Calculated properties

* tetragonal WSi2 (space group I4/mmm), (110) surface, 9.1 Å film: DFT (PBE) surface energy 2.24 J/m²
* MgZn2O3 (magnesium zinc oxide) (space group P3m1), (11-20) surface, 4.8 Å film: MACE-MPA-0 (machine-learned potential) surface energy 1.11 J/m²
* alpha-Ga2O3 (space group R-3c), (0001) surface, 11.2 Å film: r2SCAN+D3(BJ) (remark: doubtful: it includes the strain energy of another functional's geometry) surface energy 1.73 J/m²
* CoNi intermetallic (space group R-3m), (10-10) surface, 4.2 Å film: AM05 (remark: doubtful: it includes the strain energy of another functional's geometry) surface energy 3.20 J/m²
* ScZn2Te3H (space group P-6m2), (11-20) surface, 9.7 Å film: DFT (PBEsol) surface energy 0.33 J/m²
* bcc Fe (space group Im-3m), (110) surface, 22.0 Å film: MACE-MPA-0 (machine-learned potential) surface energy 2.33 J/m² [measured: Fe (bcc, Im-3m): mean surface energy = 2.1 J/m²]
* CoPdNi intermetallic (space group I4mm), (110) surface, 9.2 Å film: MACE-MPA-0 (machine-learned potential) surface energy 1.84 J/m²
* AuCu5 (space group P2/m), (001) surface, 19.3 Å film: EAM (force field) surface energy 1.31 J/m²
* In2Bi intermetallic (space group P-6m2), (11-20) surface, 8.1 Å film: DFT (PBEsol) surface energy 0.40 J/m²
* TiPtSi (titanium platinum silicide) (space group Pnma), (010) surface, 7.6 Å film: r2SCAN+SOC (remark: doubtful: it includes the strain energy of another functional's geometry) surface energy 2.42 J/m²
* monoclinic GaAlO3, (001) surface, 16.7 Å film: SevenNet-l3i5 (machine-learned potential) surface energy 1.13 J/m²
* NbW6 intermetallic (space group C2/m), (110) surface, 13.2 Å film: PET-OMat-S (machine-learned potential) surface energy 3.35 J/m²